First-principles data

Crystal & Symmetry & Case & Method & Remark & Isotropic ²⁷Al hyperfine coupling a [MHz] & Axial ²⁷Al hyperfine coupling b (A∥ = a + 2b) [MHz] \\
\hline
alpha-Al2O3 & R-3c & Ga on Al's site next to Y on Al's site, charge +1, spin 1/2, about C1 symmetry, nucleus: Al with 6 O at 1.80 to 2.02 Å, 2.0 Å from the atom with the most spin & PBEsol on HSE06 geometries & the isotropic part lacks core polarization & -10.1 & 0.47 \\
AlN & - & complex of Al-site Li and Al-site Zn, charge 0, spin 3/2, about Cs symmetry, nucleus: Al with 4 N at 1.86 to 1.89 Å, 3.82 Å from the atom with the most spin, mean of 2 alike & DD-PBE0 on HSE06 geometries & the isotropic part lacks core polarization & -8.76 & 0.33 \\